Within HSE06+D3(BJ), Bi substituting for Sn in NbSnS2Se2 [P-3m1] (1 in 4) is found to have an electronic density of states near the Fermi level (within about 0.4 eV) of 0.309 states/eV per atom.